| formula | space group | system | functional | valence band maximum below the vacuum level [eV] |
|---|---|---|---|---|
| anatase-type ZrO2 | No. 141 | (110)-oriented surface, d_slab = 4.2 Å | DFT-r2SCAN | 5.51 |